formula; case; method; remark; intrinsic-atomic-orbital (IAO) charge of N (ground state) [e]
Al₀.₂₅Ga₀.₇₅N(0001) with an overlayer of Al₂O₃; "N atom (bonded to 3 Al at 1.81 to 1.82 Å; 0.0 Å from the defect's centre; 1.3 Å into the Al0.25Ga0.75N from the interface at the N face (000-1) of Al0.25Ga0.75N) at an N dangling bond (backed by three Al) (charge -1; 1.3 Å into the Al0.25Ga0.75N from the interface at the N face (000-1) of Al0.25Ga0.75N) in a stack"; HSE; "one small model of the interface; the glass has partly ordered"; -1.12